Simulation summary

With HSE06-D3(BJ)//r²SCAN+rVV10, we obtain for the reaction Ru(tmm)(CO)3 → Ru(tmm)(CO)2* + CO (Ru(tmm)(CO)3 = tricarbonyl(trimethylenemethane)ruthenium) on (0001)-oriented hexagonal La2O3 with a hydroxyl-terminated surface carrying 10.0 OH sites per nm² (1.20 nm² cell) (remark: not checked against measurements; other bonds change too; the slab has a lower form; the surface has many forms, and lower ones may exist) a reaction energy (from the separated reactants to the adsorbed products) of 0.42 eV, a reaction energy (from the separated reactants to the separated products) of 0.50 eV and a desorption energy of the gaseous product of 0.08 eV.
Calculations on the reaction Cl* + HfCp(NMe2)3 → NMe2* + Hf(C5H5)Cl(NMe2)2 (HfCp(NMe2)3 = (cyclopentadienyl)tris(dimethylamido)hafnium) on α-cristobalite SiO2(101) surface with 4.9 Cl atoms per nm² (1.63 nm² cell) with rev-vdW-DF2//r²SCAN+rVV10 (remark: not checked against measurements) yield a reaction energy (from the separated reactants to the adsorbed products) of -1.39 eV, a reaction energy (from the separated reactants to the separated products) of -1.01 eV and a desorption energy of the gaseous product of 0.38 eV.
With r²SCAN+rVV10, we obtain for the reaction Ru(tmm)(CO)3 → Ru(tmm)(CO)2* + CO* (Ru(tmm)(CO)3 = tricarbonyl(trimethylenemethane)ruthenium) on Co(0001), with a full layer of H in fcc hollows (0.84 nm² cell) (remark: not checked against measurements) a reaction energy (from the separated reactants to the adsorbed products, with the surface annealed) of 0.46 eV.
Calculations on the reaction O-H* + MoO2Cl2 → O-MoO2Cl* + HCl at a full inhibitor layer of 3-hexyne (bound by hexyne + H* → C6H11*; 2.7 per nm²) on OH-terminated a-WO3 (4.1 OH/nm²) as a model for tungsten native oxide (1.46 nm² cell) with rev-vdW-DF2//r²SCAN+rVV10 (remark: not checked against measurements; one patch of a glass that a learned potential made) yield a reaction energy (from the separated reactants to the adsorbed products) of 0.75 eV and a reaction energy (from the separated reactants to the separated products) of 1.03 eV.